Simulation summary

With HSE06@PBE, we obtain for orthorhombic BAlN2 in Pca21 (biaxially strained by +3% in the (001) plane) a calculated band gap of 5.5 eV.
Calculations on triclinic C6H12P2O8 in P-1 with rVV10 yield a calculated band gap of 1.8 eV.
Calculations on orthorhombic CuAgCdSiSe2Te2 in Ama2 with HSE06 yield a calculated band gap of 1.0 eV.
Calculations on alpha-SnSe in Pnma (under uniaxial strain of +1.5% in the [001] direction, other dimensions fixed) with HSE06 yield a calculated band gap of 1.1 eV. Experiment gives unstrained SnSe (Pnma) a band gap of 0.9 eV (approximate).
Calculations on triclinic C10H22MnN4O16P4 in P-1 (pressure: 2.5 GPa) with r2SCAN+rVV10 yield a calculated band gap of 2.8 eV.
With r2SCAN+D3(BJ), we obtain for trigonal SbSBr in P3m1 a calculated band gap of 1.5 eV. When SbSBr (SbSI type, Pnma) is measured, the band gap is 2.22 eV.
Calculations on La2Ru4GeSb3 in P-4m2 with HSE06 yield a calculated band gap of 0.0 eV.
Calculations on tetragonal HfZrTi2Cu4Si8 in I4mm with MVS yield a calculated band gap of 0.0 eV.